Task: estimate the r2SCAN+rVV10 result for the reaction Si-C + H2 → Si-H + H-C of one molecule with one Si-C bond in amorphous Si36N22C28H54 (SiCN:H, [H] = 39 at.%) (at one 1.89 Å bond picked as typical, with the attacked Si bonded to 1 N and 3 C, and the leaving C to 4 Si at angles of 89°, 104° and 132° to the bond, before the molecule comes) (remark: the glass is a bond-switching model).
Answer: q_Bader(attacked Si) 2.76 e and Bader charge of the leaving carbon -2.77 e

Q: What does GGA-PBEsol give for the step edge parallel to [010] between (100) terraces of Ir (Fm-3m) (unreconstructed, monatomic height) (remark: the same calculation in r2SCAN+rVV10 missed its lab check; not converged with the slab's thickness or the k-mesh)?
A: The step line energy normalised by that of a step running along [011] is 1.77.